When the (1 0 0) surface plane of Ba₂HgSbBi (Cmc2₁, #36) (thickness t = 9.8 Å) is calculated with HISS, the calculated E_g^dir is 1.355 eV.

We ran optPBE-vdW on Mg₂MnSe₃ (Imm2, #44) (remark: not the ground state) and found that its net magnetic moment μ is 0.83 μ_B/atom.

We ran DFT (PBEsol) on the (1 1 0) surface plane of Sc₅Cu₄Al (P4/mmm, #123) (thickness t = 9.1 Å) and found that its surface energy per unit area is 1.45 J m⁻².

We ran DFT (PBEsol) on the (1 0 1) surface plane of Sc₅RhPd₄ (P4/mmm, #123) (thickness t = 12.8 Å) and found that its surface energy per unit area is 1.83 J m⁻².

We ran DFT (r2SCAN) on bromine replacing iodine (BrI) in SrAcO₂I (I4mm, #107) (1 out of 5) and found that its unit-cell parameter a is 4.293 Å, its c lattice constant is 13.84 Å, its average of the 22 shortest interatomic distances from the doping site is 4.065 Å and its atomic volume change ΔΩ/Ω_0 is -1.185 %.

We ran MS-B86bl on the (1 0 0) surface plane of MgYAl₄ (Immm, #71) (thickness t = 6.7 Å) (remark: doubtful: it includes the strain energy of another functional's geometry) and found that its surface energy per unit area is 1.07 J m⁻².

We ran r²SCAN+D3(BJ)-ATM on a neutral In vacancy (site 3 of 3) in Ca2RhIn8 (P4/mmm) (33-atom cell, from the pure elements) (remark: doubtful) and found that its E_f is 1.24 eV.

When Ca₃MgAg₂Tl₆Al₃ (F222, #22) is calculated with SOGGA11 (remark: doubtful: it includes the strain energy of another functional's geometry), the enthalpy of mixing ΔH_mix from the I4̄m2 end members CaMgTl₂Al and CaAgTl₂Al is -1.765 meV/atom.

When the (11-20) surface of Fe5Si (P-3m1) (7.9 Å film) is calculated with HSE12s, the calculated electronic band gap is 0.00 eV.

We ran DFT (r2SCAN) on the (112̄0) surface plane of LaRhGe (P6₃/mmc, #194) (thickness t = 6.4 Å) and found that its work function is 3.40 eV.

We ran DFT (r2SCAN) on Pt₃Cu₂ (P3̄m1, #164) and found that its unit-cell parameter a is 2.717 Å, its c lattice constant is 10.95 Å, its ρ_calc is 16.90 g cm⁻³, its average nearest-neighbor distance ⟨d_NN⟩ is 2.636 Å and its closest atom–atom distance is 2.635 Å.

We ran PET-OMat-S (machine-learned potential) on the (1 1 0) surface plane of ZrTiFe₂ (P4/mmm, #123) (thickness t = 8.5 Å) and found that its surface energy per unit area is 1.97 J m⁻².

We ran DFT-LDA on lead replacing arsenic (PbAs) in Nb₃AsTe₃ (P6₃/m, #176) (1 out of 6) and found that its mean density of states in a window of roughly ±0.4 eV centred on E_F is 0.481 states/eV per atom.

When a neutral cobalt-on-titanium antisite defect (CoTi) in TiMnIr₂Co₂Al₂ (P4̄m2, #115) (32-atom supercell, referenced to the pure elements) is calculated with r²SCAN+rVV10 (remark: doubtful: it includes the strain energy of another functional's geometry), the E_f is 2.27 eV.

We ran DFT-LDA on WSnF₅ (C2/c, #15) and found that its atomic volume is 13.8 Å³ per atom.

We ran DFT (PBEsol) on molybdenum replacing zirconium (MoZr) in Sr₂ZrAlO₆ (Fm3̄m, #225) (1 out of 4) and found that its mean density of states in a window of roughly ±0.4 eV centred on E_F is 0.343 states/eV per atom.